Simulation summary

* monoclinic Cl6FeInRb [C2]: HSE06 maximum absolute site-projected moment within Fe spheres 3.62 μ_B
* monoclinic As2KO5Rb3 [Cm]: r2SCAN shifted to the HSE06 gap long-wavelength limit of the optical refractive index n∞ 1.71, optical dielectric constant 2.94, n at 589 nm 1.75, Δn(λ → ∞) 0.066, Δn(589 nm) 0.080, Abbe number (νd) 28
* monoclinic C13H11N3O3S [C2]: r2SCAN+rVV10 electron DOS mass mde 4.5 mₑ, NC (300 K) 2.4e+20 per cm³, splitting between the lowest and second-lowest conduction bands 0.01 eV, valence-band hole effective mass 17 mₑ, valence-band density-of-states effective mass 9.0 mₑ, NV (300 K) 6.8e+20 per cm³
* monoclinic As2Ba2CuO8 [C2/m]: r2SCAN effective mass of electrons along the crystallographic b axis 4.5 mₑ, effective electron mass at 2° to the a direction 18 mₑ